First-principles data

AlBN2 (No. 6) (-0.75% (100) biaxial strain) was studied in HSE06, where its calculated energy gap equals 2.6 eV.